Simulation summary

formula  symmetry  functional  V/N [Å³ per atom]
LiYS2  R-3m  PBEsol  20
V2CrAu  P4/mmm  PBEsol  14